Calculations on the Cu-Zn-Al compound Cu3Zn2Al (Cmmm) with isotropic Eliashberg theory in r²SCAN yield a superconducting transition temperature from isotropic Eliashberg theory of 0.0 K.